First-principles data

We ran evGW0 on aluminium nitride (No. 216) and found that its calculated energy gap is 5.5 eV. In the lab, AlN (F-43m) shows a band gap of 5.34 eV (zincblende).
We ran r²SCAN+rVV10 on Ag1 Cd23 Hg8 Te32 (No. 111) and found that its mass density is 6.30 g/cm3, its formation energy ΔEcp relative to the most competing phases is 12 meV/atom, its energy of cohesion is 2.27 eV atom⁻¹ and its electronic density of states at the Fermi level N(EF) is 0.19 per eV per atom.
We ran NEVPT2 on ordered MgTe0.75S0.25 (No. 25) and found that its E(⁴T_1(F)) of Co²⁺ is 0.683 eV and its Co²⁺ ⁴T_1(P) band position is 2.26 eV.
When B1 Ca8 F48 Pt6 Sb1 (No. 148) (no spin) is calculated with r²SCAN0, the calculated Eg^dir is 6.28 eV and the mass density is 4.70 g/cm3.
When lithium borocarbide (0001) (No. 194) is calculated with r2SCAN, the semi-local DFT electron affinity (EA) is 0.57 eV and the ionisation energy I at the semilocal level is 1.65 eV.
When the (101) surface of Hf4NiGa (P4/mcc) is calculated with r2SCAN, the workfunction is 3.7 eV.
We ran r2SCAN on the neutral Vac_O defect in Cu3 Nb2 O8 (No. 2) (O-rich) and found that its E_form is 2.8 eV.
We ran r2SCAN on Al2 La1 Pt2 (No. 129) and found that its mass density is 9.93 g/cm3, its formation energy ΔEcp relative to the most competing phases is 13 meV/atom, its energy of cohesion is 5.69 eV atom⁻¹ and its electronic density of states at the Fermi level N(EF) is 0.73 per eV per atom.